Nb$_3$Zn (#223) / DFT (r2SCAN) / cell volume per atom: 17.1 Å3/atom
Cu$_2$AlGaCl$_8$ (#5) / DFT (r2SCAN) (remark: doubtful) / directional harmonic mean hole mass ⟨1/m$_h$*⟩⁻¹: 5.266 m₀
Au$_2$CaSiSe$_2$Te$_2$ (#5) / hybrid DFT (HSE06) (remark: doubtful: the cell's symmetry or starting geometry may have kept it from a lower structure) / computed E$_g$ (direct): 0.787 eV
Na$_2$Ni$_2$PdSe$_4$ (#12) / hybrid DFT (HSE06) / electron effective mass m*: 0.47 m₀
YAsO3 (R3m), on the lattice of InAsO3 / hybrid DFT (HSE06) / computed E$_g$ (direct): 5.835 eV
Zn$_7$S$_6$Se (#160) / DFT-PBEsol / cell volume per atom: 19.6 Å3/atom
Sc$_2$HfZnN (#123) / PET-OMat-S (machine-learned potential) (remark: without LO-TO splitting) / ω$_{max}$(Γ): 554 cm-1
Ti$_3$AuRh$_2$ (#123) / HISS (remark: doubtful) / cell volume per atom: 15.6 Å3/atom
NiPtO3 (R-3) / RS-DDH / computed E$_g$ (direct): 2.790 eV / largest atomic spin magnetic moment: 1.640 μB
Ag$_3$TaSSe$_3$ (#160) / hybrid DFT (HSE06) / computed band gap: 2.47 eV
Ag$_2$Zn$_2$AlGaSe$_6$ (#1) / r2SCAN+D4 / directional harmonic mean hole mass ⟨1/m$_h$*⟩⁻¹: 0.886 m₀
Sc$_2$InAl$_2$N$_5$ (#12), (001) in-plane biaxial strain of -1% / hybrid DFT (HSE06) / computed E$_g$ (direct): 3.265 eV